DFT results

| Crystal | Symmetry | System | Theory | Computed VBM–CBM gap [eV] |
|---|---|---|---|---|
| (100)-oriented InO4Ta surface | Cmmm | 16.9 Å thick | r²SCAN | 0.92 |